Crystal	System	Functional	Remark	In 3d chemical shift in binding energy, referenced to the average of all In sites in the defect-free film [eV]
amorphous InGaZnO4	In atom (neighbours O at 2.03, 2.13, 2.17 and 2.22 Å; H at 1.78 Å; nearest metal Zn at 3.02 Å; 1.78 Å from the defect) at an O vacancy holding two H (charge +2; as one H on metal and a hydroxyl; the missing O was bonded to 3 In; nearest metals In at 2.0 Å, In at 2.1 Å, In at 2.3 Å, Zn at 3.1 Å and In at 3.2 Å)	r2SCAN ΔSCF	not checked against measurements; a learned potential made the glass; without the cell's charged background, about 0.2 eV higher per unit of positive charge	0.03